[r²SCAN] Co5Pt2 (C2/m, #12), (001) face, film 11.4 angstroms in thickness: workfunction = 4.5 eV